beryllium–lanthanum neutral-atom pair in isolation, energies in the center-of-mass system, collision at zero impact parameter, lowest state found
functional: scalar-relativistic CCSD(T)
remark: not checked against measurements
r<sub>min</sub>(E = 3000 eV): 0.2391 Å

copper–arsenic neutral-atom pair in isolation, energies in the center-of-mass system, collision at zero impact parameter, lowest state found
functional: scalar-relativistic LDA
remark: not checked against measurements
r<sub>min</sub>(E = 1 eV): 1.635 Å
r<sub>min</sub>(E = 3 eV): 1.564 Å
r<sub>min</sub>(E = 10 eV): 1.417 Å
r<sub>min</sub>(E = 30 eV): 1.225 Å
r<sub>min</sub>(E = 100 eV): 0.993 Å
r<sub>min</sub>(E = 300 eV): 0.789 Å

phosphorus–thallium neutral-atom pair in isolation, energies in the center-of-mass system, collision at zero impact parameter, lowest state found
functional: scalar-relativistic Hartree-Fock
remark: not checked against measurements; lacks spin-orbit coupling, which matters here
r<sub>min</sub>(E = 1 eV): 2.138 Å
r<sub>min</sub>(E = 3 eV): 1.936 Å
r<sub>min</sub>(E = 10 eV): 1.658 Å
r<sub>min</sub>(E = 30 eV): 1.377 Å
r<sub>min</sub>(E = 100 eV): 1.082 Å

an isolated pair of neutral Ti and Ga atoms, lowest electronic state found, head-on collision, by centre-of-mass energy
functional: scalar-relativistic PBE0
remark: not checked against measurements
r<sub>min</sub>(E = 1 eV): 1.911 Å
r<sub>min</sub>(E = 3 eV): 1.779 Å
r<sub>min</sub>(E = 10 eV): 1.530 Å
r<sub>min</sub>(E = 30 eV): 1.267 Å
r<sub>min</sub>(E = 100 eV): 0.989 Å
r<sub>min</sub>(E = 300 eV): 0.742 Å

vanadium–cadmium neutral-atom pair in isolation, energies in the center-of-mass system, collision at zero impact parameter, lowest state found
functional: scalar-relativistic r²SCAN
remark: not checked against measurements; r2SCAN's free V atom has a configuration that isn't the lowest in CCSD(T)
r<sub>min</sub>(E = 1 eV): 2.161 Å
r<sub>min</sub>(E = 3 eV): 1.955 Å
r<sub>min</sub>(E = 10 eV): 1.659 Å
r<sub>min</sub>(E = 30 eV): 1.381 Å
r<sub>min</sub>(E = 100 eV): 1.079 Å

an isolated pair of neutral N and P atoms, lowest electronic state found, head-on collision, by centre-of-mass energy
functional: scalar-relativistic r²SCAN
remark: not checked against measurements
r<sub>min</sub>(E = 1000 eV): 0.3116 Å
r<sub>min</sub>(E = 3000 eV): 0.1813 Å

calcium–strontium neutral-atom pair in isolation, energies in the center-of-mass system, collision at zero impact parameter, lowest state found
functional: scalar-relativistic ωB97M-V
remark: not checked against measurements
r<sub>min</sub>(E = 1000 eV): 0.556 Å
r<sub>min</sub>(E = 3000 eV): 0.3817 Å

helium–manganese neutral-atom pair in isolation, energies in the center-of-mass system, collision at zero impact parameter, lowest state found
functional: scalar-relativistic MP2
remark: not checked against measurements
r<sub>min</sub>(E = 1000 eV): 0.2176 Å
r<sub>min</sub>(E = 3000 eV): 0.1156 Å